## lanthanum fluoride sulfide (LaSF) (space group P6_3/mmc)
DFT (r2SCAN) results
VB1–VB2 splitting: 0.14 eV

## Cs3SmEr2Se6 (space group C2/m)
r²SCAN+rVV10 results
VB1–VB2 splitting: 0.00 eV